Simulation summary

Sn5Ge4Si (Cm), neutral Si antisite on the Sn site (Si_Sn) (site 4 of 5), calculated in a cell of 30 atoms
functional: HSE06
density of states within about 0.4 eV of the Fermi energy: 0.033 states/eV per atom

pyrite-type PdSe2, Pd-site Ca (Ca_Pd), substitution level 1/16
functional: vdW-DF3-opt2
density of states within about 0.4 eV of the Fermi energy: 0.555 states/eV per atom

CrMoAs3P (Cm)
functional: PBEsol
heat of formation: -0.33 eV per atom

yttrium zirconium phosphide Y2ZrP3 (I4/mmm), (100) facet, slab thickness = 5.8 Å
functional: r2SCAN+SOC
calculated E_gap: 0.00 eV